With rev-vdW-DF2, we obtain for adjacent substitutional hafnium (on the tungsten site) and oxygen (on the selenium site) in free-standing monolayer 2H-WSe2 a stable charge state at midgap Fermi level of -1 e.
With rev-vdW-DF2, we obtain for free-standing 2H-MoTe2 monolayer with an Mn interstitial inside the layer a stable charge state at midgap Fermi level of 0.00 e.